HfZrO4 (Pc), vacancy of O next to interstitial H, polar orthorhombic phase, Hf and Zr in alternate (001) planes, charge -1, on the O site with 2 Hf at 2.13 to 2.25 Å and 2 Zr at 2.13 to 2.26 Å, atom: Hf with 1 H at 1.98 Å and 6 O at 2.06 to 2.23 Å, 2.0 Å from the defect | PBEsol ΔSCF on r2SCAN geometries (remark: such values missed their lab check, which had only other elements; the frozen core may make Hf's shifts 10 to 20% too large) | ΔEB(Hf 4f) relative to the perfect crystal: -0.68 eV
alpha-quartz SiO2 (P3_221), C-for-O substitution (C_{O}), q = +2 | DFT (r2SCAN) | q_Bader(Si) for one atom 1.0 Å from the defect center: 3.06 e | q_Bader(O) for one atom 1.6 Å from the defect center: -1.27 e | q_Bader(O) for one atom 1.8 Å from the defect center: -1.58 e | q_Bader(O) for one atom 2.0 Å from the defect center: -1.61 e | q_Bader(O) for one atom 2.7 Å from the defect center: -1.65 e | q_Bader(Si) for one atom 2.7 Å from the defect center: 3.14 e
amorphous InGaZnO_x (In/Ga/Zn molar ratio 1/3/6), O atom (bonded to 1 In, 1 Ga and 1 Zn; 3.11 Å from the defect) at an O vacancy holding one H (charge -1; as H on metal; the missing O was bonded to 1 In and 2 Zn; nearest metals Zn at 1.8 Å, In at 2.1 Å, Zn at 2.8 Å, Zn at 2.8 Å and Zn at 3.0 Å) | LAK on r2SCAN geometries (remark: such values missed their lab check; a learned potential made the glass; it may ionize in a larger cell; metals trap two of the electrons, and in HSE06 such forms are almost never as stable as charge +1) | electric quadrupole coupling constant C_Q of the O-17 nucleus: 4.91 MHz
AlN(10-10), with one OH on each top Al and one H on each top N, after adsorbing 2.2 HCl per nm², periodic surface cell, 0.93 nm² in area | r2SCAN+rVV10 (remark: a rebuilt layer, which a real surface needn't reach; the starting surface has a lower form) | change in vacuum level on surface modification, aligned to the potential in the slab interior: 1.54 eV
perovskite (SrTiO3)_8 cell with 1 Sr missing and Nb occupying 2 of the Ti positions, lowest-energy config. found, stress = 0, SG P2, pseudocubic a ≤ b ≤ c | DFT (LDA) (remark: not checked against measurements; omits the quantum motion that keeps real SrTiO3 non-polar; includes local shifts around the defects) | mean polar off-centring of titanium along the a axis: 0.000 Å | mean polar displacement Δ_Ti along b: 0.000 Å | mean polar displacement Δ_Ti along c: 0.088 Å
gas-phase reaction ReF6 + H2O → ReF5(OH) + HF | ωB97M-V//PBE0-D3(BJ) (remark: not checked against measurements; spin-orbit coupling is treated only roughly; the barrier from the reactants' complex may be much higher) | one-step activation enthalpy at 298 K relative to the separated reactants: 62.1 kJ/mol | Gibbs free energy of activation at 298 K and 1 bar (one step, relative to separated reactants): 106 kJ/mol | Gibbs free energy of activation at 500 K and 1 bar (one step, relative to separated reactants): 137 kJ/mol | Gibbs free energy of activation at 700 K and 1 bar (one step, relative to separated reactants): 167 kJ/mol
4H polytype of SiC (P6₃mc) with gallium substituted for 2.08% of its silicon atoms (1.0×10²¹ dopants per cm³), charge-neutral periodic doping, hexagonal site bonded to 4 carbon atoms, cell fixed to the undoped r2SCAN lattice, dopant site symmetry 3m, no spin-orbit interaction | HSE06 on r2SCAN geometries (remark: not checked against measurements) | computed Eg (undoped host): 3.136 eV
Ag (Fm-3m), free-standing 1.03 nm diameter [110] nanowire, 14 atoms per repeat | DFT (r2SCAN) | fraction of bulk bonds broken in the ideal cut (bond cutoff 3.48 Å): 25 % | fraction of undercoordinated atoms in the ideal bulk-cut structure: 71 %
one Ne atom on free-standing monolayer h-BN with a triangular nine-atom hole (six B and three N) whose 9 rim atoms each carry one H | rev-vdW-DF2 on r2SCAN+rVV10 geometries (remark: r2SCAN+rVV10 missed its lab check on the few such cases measured; partly strain, at r2SCAN+rVV10's lattice constant) | energy difference between the permeation transition state and the physisorbed state: 0.043 eV
bare Mo(110), O atom (bonded to C, and to 2 Mo of the surface) of intact adsorbed HCOOH, coverage 0.89 per nm² | PBEsol ΔSCF on r2SCAN+rVV10 geometries | O 1s core-electron binding energy (CEBE) from EF on a scale anchored to one measured line: 531.54 eV
wurtzite GaN (P63mc), interstitial O | r2SCAN with HSE06 band edges (remark: a lower state may be missing; such peaks were too low in GaN) | Eem (radiative e⁻ capture, initial charge +1): 1.10 eV
non-crystalline InGaZnO4, Ga atom (bonded to 4 O; 3.84 Å from the defect) at interstitial H (charge -1; as H on metal; nearest metals Zn at 1.7 Å, In at 2.1 Å, Zn at 2.9 Å, Ga at 3.0 Å and In at 3.2 Å) | DFT (r2SCAN) (remark: such values missed their lab check; a learned potential made the glass; usually not the lowest form at this charge; includes a lasting rearrangement of the glass) | ⁷¹Ga quadrupolar coupling constant C_Q: 27.7 MHz | asymmetry parameter η of the electric field gradient tensor: 0.32
w-ZnO with 4.17% S on the anion sublattice, σ = 0, Zn48O46S2 supercell | r2SCAN+rVV10 | mass density ρ: 5.700 g/cm³ | effective polar phonon frequency (⊥ c): 397 cm-1 | effective polar phonon frequency (∥ c): 377 cm-1
I loss from SiI2OC(CH3)(CHC(CH3)(O))* to give SiIOC(CH3)(CHC(CH3)(O))* + I* on RhSi(011) (MnP-type, Si-terminated, axis convention b < a < c) | optB88-vdW//rev-vdW-DF2 (remark: not checked against measurements) | ΔE of reaction with adsorbates at infinite separation: -0.52 eV
m-HfO2, P-for-O substitution (P_{O}), charge 0, spin 1/2, on the O site with 3 Hf at a mean 2.08 Å, about C1 symmetry, nucleus: O with 3 Hf at 2.06 to 2.17 Å, 2.59 Å from the atom with the most spin | PBEsol on HSE06 geometries (remark: this charge is never the stable one; the sign means little, as η is near 1) | CQ(¹⁷O): 0.97 MHz
all-amorphous Al2O3-on-SiO2 stack, Si atom (bonded to 1 H at 1.47 Å and 3 O at 1.59 to 1.69 Å; bonded to the added H; 0.1 Å into the amorphous Al2O3 from the interface) at an O vacancy with added H (charge +1; 0.3 Å into the amorphous Al2O3 from the interface) in a stack | HSE06 ΔSCF (remark: atoms' shifts narrowly missed their lab check; one small model of the interface; includes a wider rearrangement of the stack; the frozen core made Si's shifts 12% too large in test molecules) | Si 2p binding energy shift with respect to the same atom without the defect: 0.62 eV
bixbyite In2O3 (Ia-3), interstitial N, charge 0, spin 1/2, about C1 symmetry, nucleus: In with 6 O at 2.12 to 2.34 Å and 1 N at 2.13 Å, 2.13 Å from the atom with the most spin | hybrid DFT (HSE06) (remark: the isotropic part lacks core polarization) | ¹¹⁵In HFC tensor principal value closest to zero: -82.8 MHz | intermediate-magnitude principal value of the ¹¹⁵In hyperfine tensor: -85.4 MHz | largest-magnitude principal value of the ¹¹⁵In hyperfine tensor: -88.9 MHz
neutral He atom interacting with a neutral Mg atom in vacuum, lowest state found, referenced to the free atoms | scalar-relativistic ωB97M-V (remark: not checked against measurements) | potential energy of interaction with the atoms 0.6 Å apart: 63.66 eV | potential energy of interaction with the atoms 0.7 Å apart: 40.69 eV | potential energy of interaction with the atoms 0.8 Å apart: 26.01 eV | potential energy of interaction with the atoms 0.9 Å apart: 16.79 eV | potential energy of interaction with the atoms 1 Å apart: 11.03 eV | potential energy of interaction with the atoms 1.1 Å apart: 7.426 eV
Pca2₁ Hf0.5Zr0.5O2 with 6.25% Y on cation sites, compensated by vacancies on 1.56% of O sites, +1% biaxially strained (001) film, disorder represented by a single Hf15Zr15Y2O63 SQS, concerted polarization flip via Pbcm as the oxygens pass between cations from one side of their plane to the other | DFT (r2SCAN) (remark: not checked against measurements) | energy barrier to polarisation reversal, ΔEb: 165.0 meV per formula unit | total energy change on polarization reversal with the dopant configuration frozen: 4.1 meV per formula unit | Ps along c (ΔP/2): 69.1 μC/cm2
amorphous In-Ga-Zn oxide (In:Ga:Zn = 1:3:2), O atom (neighbours Ga at 1.96 Å (which has 5 O), In at 2.18 Å (6 O), Zn at 2.29 Å (5 O); H at 0.990 Å; 0.99 Å from the defect) at an O vacancy holding two H (charge +1; as one H on metal and a hydroxyl; the missing O was bonded to 2 Ga and 2 Zn; nearest metals Zn at 1.7 Å, Ga at 1.9 Å, Ga at 2.3 Å, Zn at 2.5 Å and Ga at 3.4 Å) | DFT (r2SCAN) (remark: a learned potential made the glass; it may ionize in a larger cell; this form is never the stable one in HSE06) | s-orbital spin population in the atom's PAW sphere: 0.007 electrons | spin-up minus spin-down p occupancy of the atom's PAW sphere: 0.062 electrons
Al2O3(0001) (α phase, clean surface), surface Al atom (bonded to 3 O, and to N of the adsorbate; 0.3 Å above the adsorbate-free surface's top heavy atom; one of 2 alike) beside intact adsorbed SiH(NMe2)3, adsorbed at an areal density of 0.73/nm² | HSE06 ΔSCF on r2SCAN+rVV10 geometries (remark: its lab check passed, but had no case like this) | Al 2p3/2 CLS relative to the substrate component: -0.29 eV
3C-SiC, Ba-for-C substitution (Ba_{C}) | DFT (r2SCAN) | nearest-neighbour Ba–Si distance, charge state +4: 2.72 Å | barium displacement from the lattice site in the +4 charge state: 0.08 Å | nearest-neighbour Ba–Si distance, charge state +3: 2.74 Å | barium displacement from the lattice site in the +3 charge state: 0.07 Å | nearest-neighbour Ba–Si distance, charge state +2: 2.75 Å | barium displacement from the lattice site in the +2 charge state: 0.06 Å
neutral Na atom interacting with a neutral La atom in vacuum, lowest state found, referenced to the free atoms | scalar-relativistic ωB97M-V (remark: not checked against measurements) | potential energy of interaction with the atoms 1.8 Å apart: 7.075 eV | potential energy of interaction with the atoms 2 Å apart: 3.506 eV | potential energy of interaction with the atoms 2.2 Å apart: 1.718 eV | potential energy of interaction with the atoms 2.4 Å apart: 0.754 eV | potential energy of interaction with the atoms 2.6 Å apart: 0.190 eV | potential energy of interaction with the atoms 2.8 Å apart: -0.147 eV
tetragonal PbTiO3(001) film (space group P4mm) between two short-circuited RuO2-terminated SrRuO3(001) electrodes, 17 cation planes thick, ending in PbO, at -2% biaxial strain, cubic perovskite SrRuO3 strained to fit the film, abrupt single-domain model, at the interface that the polarization points toward | r2SCAN+rVV10 (remark: not checked against measurements) | interfacial O–Ru contact density (O in the film, Ru in the electrode): 6.9 per nm² | smallest interatomic separation between film-side O and electrode-side Ru: 2.24 Å | average O(film)–Ru(electrode) contact distance: 2.24 Å | interfacial Pb–O contact density (Pb in the film, O in the electrode): 27.7 per nm² | smallest interatomic separation between film-side Pb and electrode-side O: 2.51 Å | average Pb(film)–O(electrode) contact distance: 2.51 Å